Calculations on the reaction CH3* + H* → CH4(g) (recombinative desorption) at facing atoms of two dimer rows (Si-CH3 and Si-H) on otherwise unpassivated Si(001)-(2×1) (2.36 nm² cell) with transition-state theory on RPBE//r2SCAN+rVV10 (remark: r2SCAN+rVV10 missed its lab check on barriers; a bare dimer is flat rather than buckled in some state; a state with two lone dangling bonds may have a lower, spin-polarized form) yield a log10 of the rate constant in s⁻¹ at 400 °C of -7.3, a log10 of the rate constant in s⁻¹ at 600 °C of -2.5, a log10 of the rate constant in s⁻¹ at 800 °C of 0.4 and a log10 of the rate constant in s⁻¹ at 1000 °C of 2.5.